{"formula": "GePb2O6", "sg": "C222", "xc": "DFT (r2SCAN)", "volume [Å³/atom]": 22}
{"formula": "Ag2CoO2", "sg": "R-3m", "xc": "RPBE", "volume [Å³/atom]": 13}
{"formula": "Fe2CoNi2", "sg": "I4mm", "xc": "MACE-MPA-0 (machine-learned potential)", "volume [Å³/atom]": 11}
{"formula": "InLiTe", "sg": "Pnma", "xc": "DFT-PBEsol", "volume [Å³/atom]": 26}